Computed values

r2SCAN+rVV10 run on Sc-doped wurtzite AlN with Sc on 16.7% of cation sites, (0001) film, εxx = εyy = -2%, single SQS cell (Al40Sc8N48) finished: Al effective coordination number = 4.0, average bond length of Al = 1.882 angstrom, Sc effective coordination number = 4.0, average bond length of Sc = 2.044 angstrom, N effective coordination number = 3.9, average bond length of N = 1.898 angstrom
CCSD(T)//ωB97X-D3(BJ) run on gaseous CH2=CF, name: 1-fluorovinyl radical finished: first adiabatic ionization energy = 8.82 eV, AEA = 1.52 eV